Computed values

[DFT-PBEsol] TiGe2O6 (C2): density = 3.498 g/cm³, lattice constant a = 9.531 Å, lattice constant b = 4.983 Å, lattice constant c = 5.781 Å, β of the conventional cell = 91.50 °
[DFT-PBEsol] MgLa2O4 (I4/mmm): density = 6.528 g/cm³, mean distance to the nearest neighbour = 2.118 Å, lattice constant a = 3.873 Å, lattice constant c = 12.42 Å, mean distance from the La site to its first shell of neighbours = 2.304 Å